DFT results

When tetragonal GeO2 (100) covered by AlB2-type YSi2 (10-10) is calculated with r²SCAN+rVV10 (remark: this method failed a lab check: work of separation), the work of separation is 2.49 J m-2.
When fcc Au (111) covered by 413 MAX phase AlTi4N3 (0001) is calculated with r²SCAN+rVV10, the work of separation is 4.66 J m-2, the smallest cross-interface atomic separation is 2.79 angstrom and the contact potential difference Φ(AlTi4N3) − Φ(Au) is -0.341 eV.